Calculated properties

* clean (100) surface of TiN, surface N atom (bonded to 5 Ti, and to Si of the adsorbate; 0.3 Å above the adsorbate-free surface's top heavy atom) beside intact adsorbed Si(OEt)4, coverage 0.86 × 10¹⁴ cm⁻²: r2SCAN+rVV10 d_min(N–Ti) 2.21 Å, d_max(N–Ti) 2.43 Å, surface–adsorbate N–Si bond length 1.82 Å